Calculated properties

- CsGaSe3 [P21/c], Sb on Se's site, site 4e at 0.05 0.68 0.86: HSE06 hybrid DFT (remark: further charges may be stable) E(-/+) - E_VBM 0.97 eV, E_CBM - E(-/+) 1.76 eV
- monoclinic ZrO2, niobium dopant on a zirconium site adjacent to a fluorine interstitial: HSE06 hybrid DFT (remark: Nb_Zr–F_i(+2) can rearrange into a lower defect; Nb_Zr–F_i(+2) is lower with its parts further apart; Nb_Zr–F_i can rearrange into a lower defect; the host may rearrange around Nb_Zr–F_i(+2)) E(+/2+) - E_VBM 0.38 eV, E_CBM - E(+/2+) 4.83 eV
- MgZnSe2 [Pmn21], interstitial Se: r²SCAN+rVV10 with HSE06 band edges E(0/+) - E_VBM 0.46 eV, E_CBM - E(0/+) 2.52 eV, E(-/0) - E_VBM 2.88 eV, E_CBM - E(-/0) 0.10 eV
- cubic Y2O3 [Ia-3], Hf on Y's site next to N on O's site: PBE0 (remark: Hf_Y–N_O(+5) may not be converged) E(3+/5+) - E_VBM 1.37 eV